DFT-HSE06 predicts that F on O's site in amorphous InGaZnO4 (cooled at 270 K/ps) (at an O site originally bonded to Ga at 1.84 Å, Zn at 2.05 Å, In at 2.14 Å, Zn at 2.18 Å) (remark: a learned potential made the glass; not checked against measurements; one site in one model) has a (1+/1−) thermodynamic transition level below the conduction band edge of -0.79 eV.